Q: What does SevenNet-0 (machine-learned potential) give for PbAuF5 (P-1) (remark: doubtful: it relaxed to a cell whose proportions differ from the given one's by over 8%)?
A: The lowest optical phonon at the zone centre (negative if imaginary) is 43.94 cm⁻¹.

Task: estimate the GGA-PBEsol result for BaMgAg (P4/nmm).
Answer: lowest optical phonon at the zone centre (negative if imaginary) 52.65 cm⁻¹

Q: What does PET-OMat-S (machine-learned potential) give for Zr4Ni5Au3Sn4 (P-43m)?
A: The lowest optical phonon at the zone centre (negative if imaginary) is -42.37 cm⁻¹.

Q: What does GGA-PBEsol give for Li3MgRu4Zn4 (Cm)?
A: The lowest optical phonon at the zone centre (negative if imaginary) is 47.13 cm⁻¹.